Computed values

With HISS, we obtain for threefold-coordinated Ge atom bonded to two Ge and one O, close to the HfO2/Ge(001) interface (0.4 Å into the Ge from interface 2, the lower (001) face of Ge against HfO2, total charge -1, reaction: Ge-H + H in a bond of the channel → bare Ge + H2) (remark: one path at one site in one model; the bonds that change differ from those named; may include a change elsewhere in the stack; the products have a lower arrangement; not checked against measurements) an energy of the final state relative to the neutral dangling bond alone, H2 in the gas and an electron at the conduction edge of Ge of -0.31 eV.